First-principles data

DFT (PBEsol) gives an atom of boron in place of silicon at the coincidence boundary between (0001)-oriented titanium and the Si-terminated (111) face of CoSi2 (areal solute density 1/0.86 nm⁻², commensurate 7:12 surface cells, θ = 10.9°, ε(Ti) = -2.2%, -2.2%) (remark: not checked against measurements; an idealized interface, with no sites tried inside the Ti; the partner has distorted; may depend strongly on the coverage; the interface was relaxed in a higher electronic state) an E_seg at the most stable segregation site, relative to a substitutional site in bulk CoSi2 (negative if bound) of -1.55 eV.
DFT (PBEsol) predicts that Al substituting for Co at the coincidence interface of Si-terminated CoSi2(111) with N-terminated wurtzite AlN(000-1) (area per solute 1.10 nm², supercell with 9:13 surface cells, rotation angle 13.9°, in-plane strains in AlN of 0.7% and 0.7%) (remark: not checked against measurements; an idealized interface, with no sites tried inside the AlN) has an E_seg at the most stable segregation site, relative to a substitutional site in bulk CoSi2 (negative if bound) of -2.03 eV.
r2SCAN meta-GGA gives Zn substituting for Co at the coincidence interface of Si-terminated CoSi2(111) with β-Si3N4(0001) (substituting on the most open Co site, one solute atom per 0.49 nm², matched at 4:1 surface cells, rotated by 0°, Si3N4 strained by -1.2% and -1.2%) (remark: not checked against measurements; an idealized interface, with no sites tried inside the Si3N4; depends on the coverage, as the cell is narrow) an impurity segregation energy with respect to a substitutional lattice site in bulk CoSi2 (negative if bound) of -0.87 eV.
r2SCAN meta-GGA predicts that substitutional Al on the Si site at the Si-terminated CoSi2(111)/N-terminated WC-type TaN(0001) coincidence interface (Si-site substitutional solute 3.6 Å off the interface plane, 1 solute per 0.86 nm², 7:12 surface-cell ratio, 10.9° in-plane rotation, TaN under -2.2% and -2.2% strain) (remark: not checked against measurements; an idealized interface, with no sites tried inside the TaN; a lower structure may exist; the clean interface may be only metastable) has an impurity segregation energy with respect to a substitutional lattice site in bulk CoSi2 (negative if bound) of -0.34 eV.